First-principles data

| Formula | Space group | System | Method | Remark | Result |
|---|---|---|---|---|---|
| aqueous H2O2 with NH3 oxidizing the Ge-Ge bond of the germanium model cluster GeH(GeH3)(OH)-GeH3 | - | 3 further explicit waters, etchant at 1 mol/L, its parts already together, one-step oxidation | ωB97M-V/C-PCM//B3LYP-D4 | this method missed its lab check; ωB97M-V's barriers for Ge and SiGe are far above those from measured etch rates | effective activation Gibbs energy at 25 °C (maximum rise above the lowest preceding minimum, reactants included) 108.5 kJ mol⁻¹; base-10 logarithm of the per-bond Eyring rate in s⁻¹ at 25 °C and a pre-associated etchant concentration of 1 mol L⁻¹ -6.2 |
| Y-doped polar orthorhombic HfO2 (Pca2₁) with Y on 6.25% of cation sites and charge-compensating vacancies on 1.56% of O sites | - | (111) film at +1% biaxial strain, one quasi-random Hf30Y2O63 cell, uniform polarization reversal with oxygen crossing the cation planes, through Pbcm | r2SCAN+rVV10 | this method missed its lab check; real films switch at far lower fields | homogeneous-switching coercive field from the path's steepest slope, forward 19.8 MV/cm; Ec (intrinsic, max. path slope, backward) 18.7 MV/cm |
| AlN | - | Ca_Al-Be_Al complex, in its lowest form at each charge | DD-r2SCAN | the pair may not be bound; not checked against measurements | relaxation volume in charge state -2 with the Fermi level at the valence band maximum 9.0 Å^3; relaxation volume for q = -2, EF at the CBM -5.0 Å^3; slope of defect formation energy vs. (001) biaxial tensile strain, charge state -2, Fermi level at VBM -447 meV/%; rate of change of formation energy with axial tensile strain, stress applied along [100] only, charge -2, electron chemical potential at the valence band maximum -159 meV/% |
| Hf2Si | I4/mcm | V_Hf-O_i complex | r2SCAN | - | point-defect relaxation volume from a 192-site supercell calculation 2.2 Å^3; nearest defect atom–Hf distance 2.00 angstrom; O defect to vacant-site-center distance 1.75 angstrom |